formula & symmetry & method & result \\
\hline
AuCuTa2 & #99 & r²SCAN & absorptive part of the interband relative permittivity at 3 eV 15; absorptive part of the interband relative permittivity at 5 eV 12 \\
Ca12Cu6In & #204 & r²SCAN & absorptive part of the interband relative permittivity at 0.5 eV 108; absorptive part of the interband relative permittivity at 0.75 eV 59; absorptive part of the interband relative permittivity at 1 eV 25; absorptive part of the interband relative permittivity at 1.25 eV 14; absorptive part of the interband relative permittivity at 1.5 eV 14; absorptive part of the interband relative permittivity at 2 eV 11 \\
AuMg3Pd2Sc3 & #189 & r²SCAN & absorptive part of the interband relative permittivity at 3 eV 7.1; absorptive part of the interband relative permittivity at 5 eV 4.6 \\
Pd2ScZn2Zr & #164 & r²SCAN & absorptive part of the interband relative permittivity at 3 eV 10; absorptive part of the interband relative permittivity at 5 eV 7.2 \\
Ta5TiW2 & #139 & r²SCAN & absorptive part of the interband relative permittivity at 0.5 eV 94; absorptive part of the interband relative permittivity at 0.75 eV 28; absorptive part of the interband relative permittivity at 1 eV 23; absorptive part of the interband relative permittivity at 1.25 eV 21; absorptive part of the interband relative permittivity at 1.5 eV 15; absorptive part of the interband relative permittivity at 2 eV 14 \\
Cu2Ge2Yb & #139 & r²SCAN & absorptive part of the interband relative permittivity at 3 eV 11; absorptive part of the interband relative permittivity at 5 eV 8.7 \\
HfTi2InN & P4/mmm & r²SCAN & absorptive part of the interband relative permittivity at 3 eV 17; absorptive part of the interband relative permittivity at 5 eV 7.0 \\
Ga6InZn & #25 & r²SCAN & absorptive part of the interband relative permittivity at 3 eV 24; absorptive part of the interband relative permittivity at 5 eV 3.4 \\